Simulation summary

Sr₅Zn₃ (P4/mmm, no. 123)
functional: r²SCAN
Bader partial charge averaged over Sr sites: 1.04 e
Bader partial charge averaged over Zn sites: -1.73 e

Sc₂Zr₃NbN₆ (C2/m, no. 12)
functional: r²SCAN
Bader partial charge averaged over Sc sites: 1.80 e
Bader partial charge averaged over Zr sites: 2.06 e
Bader partial charge averaged over Nb sites: 1.73 e
Bader partial charge averaged over N sites: -1.92 e

YPdGe3 (Cmmm)
functional: r²SCAN
Bader partial charge averaged over Y sites: 1.73 e
Bader partial charge averaged over Pd sites: -0.95 e
Bader partial charge averaged over Ge sites: -0.26 e

MnSbO₂At (P2₁/m, no. 11)
functional: r2SCAN+rVV10
Bader partial charge averaged over Mn sites: 1.37 e
Bader partial charge averaged over Sb sites: 1.84 e
Bader partial charge averaged over O sites: -1.34 e
Bader partial charge averaged over At sites: -0.53 e